DFT results

ferroelectric lithium metatantalate, neutral tantalum vacancy defect, calculated in a cell of 40 atoms; PBE; calculated largest eigenvalue gap in the neighborhood of the Fermi level 2.348 eV; calculated energy gap between occupied and unoccupied states 0.000 eV [lab value: undoped LiTaO3 (R3c): band gap = 4.8 eV]
Y₂TaNbO₈ (P1, no. 1); MACE-MPA-0 (machine-learned potential); atomic volume 12.4 Å³/atom
MgAg (P3m1, no. 156), neutral magnesium vacancy defect (site 6 of 6), Mg-rich limit, 48-atom supercell; PET-OMAD-S (machine-learned potential); defect formation energy 1.10 eV
AgCuNiSn (F4̄3m, no. 216), (110) face, film thickness 8.9 Å; PBE; surface formation energy 0.73 J/m²
WMo (Imma, no. 74), (001) face, film thickness 13.5 Å; PBE (remark: doubtful); D(E) averaged from about 0.2 eV below to about 0.2 eV above E_F 0.683 states/eV per atom
B1 tantalum(IV) carbide, (110) face, film thickness 4.7 Å; PBEsol; electron work function 4.27 eV [lab value: TaC (Fm-3m): work function = 3.8 eV]
In₂NP (R3m, no. 160); PBE; D(E) averaged from about 0.2 eV below to about 0.2 eV above E_F 0.121 states/eV per atom
Li₂Fe₂PAs (Cmm2, no. 35), biaxially strained by +1% in the (110) plane; PBEsol; cell length a 5.198 Å; b lattice parameter 5.290 Å; unit-cell parameter c 6.046 Å
CuPt-ordered GaAlAs2 (R3m), (11-20) surface, 6.1 Å film; LDA; ionization potential (IP) 5.41 eV
SnO (Pmn21), sheet, 1 layer; rev-vdW-DF2; electron affinity χ 3.03 eV [lab value: SnO (P4/nmm): electron affinity = 3.8 eV (printed film about 4 nm thick, UPS)]
chalcopyrite CGSe; LDA; calculated energy gap between occupied and unoccupied states 0.154 eV
SnSiO4 (Pmn21), (100) surface, 8.9 Å film; HSE06@PBE; calculated min. direct gap 2.234 eV
HfZrN2 (P-3m1), neutral N vacancy (next to 3 Hf and 3 Zr), 32-atom cell; r2SCAN; D(E) averaged from about 0.4 eV below to about 0.4 eV above E_F 0.295 states/eV per atom
GaSBr (Pmmn, no. 59); LDA; calculated min. direct gap 1.300 eV
NaAgH₂F₄ (C2/m, no. 12), (010) face, film thickness 8.8 Å; LDA; calculated band gap 2.51 eV
scheelite-type hafnium germanate, (001) face, film thickness 10.6 Å; PBE; nearest-neighbor distance averaged over all atoms 1.848 Å; film thickness measured between the outermost atomic centers 9.755 Å; shortest interatomic distance d_min 1.794 Å